{"compound": "Rb2Pt3S4", "space_group": "Fmmm", "method": "DFT-HSE06", "calculated direct gap Eg^dir [eV]": 2.55}
{"compound": "Ag1 I1 Pb4 Te4", "space_group": "I4/m", "method": "DFT-HSE06", "calculated direct gap Eg^dir [eV]": 1.57}